| crystal | space group | theory | states at the Fermi level [per eV per atom] |
|---|---|---|---|
| NaAg2OsBr8 | P2/m | r2SCAN+rVV10 | 0.29 |
| Nb₁₄WMn | P4/mmm, #123 | DFT-r2SCAN | 1.04 |
| LaAu₃Al₃ | Pmmn, #59 | DFT-r2SCAN | 0.44 |
| La₅Pt₂As | I4/mcm, #140 | DFT-r2SCAN | 0.70 |
| TiAsTe | Immm | DFT-r2SCAN | 0.12 |
| Mg₂Pd₈Sn | C2/m, #12 | DFT-r2SCAN | 0.33 |
| Sc₂IrPdIn₄ | Amm2, #38 | DFT-r2SCAN | 0.51 |
| FeNi₇ | Fm3̄m, #225 | DFT-r2SCAN | 0.85 |
| SrCaIr2Si2 | P4mm | DFT-r2SCAN | 0.49 |
| ordered YGa₁.₅Al₁.₅ | Pmmm, #47 | DFT-r2SCAN | 0.37 |
| BaCa₂Ga₂Ge₂ | Immm, #71 | DFT-r2SCAN | 0.26 |
| V₅Mo₄Pd | P4/mmm, #123 | DFT-r2SCAN | 0.75 |